compound; symmetry; method; computed lowest direct bandgap [eV]
Cs2HgPbCl6; Fm-3m; DFT-HSE06; 3.147